DFT results

Crystal & Space group & Functional & Transverse elastic wave velocity in the polycrystal [km/s] & Debye temperature from elastic constants [K] \\
\hline
FeNiTi$_{2}$O$_{6}$ & R3 & SevenNet-l3i5 (machine-learned potential) & 2.910 & 445.5 \\
ordered Sr$_{0.5}$Ca$_{0.5}$AsP$_{2}$ & P1 & GGA-PBEsol & 2.707 & 320.8 \\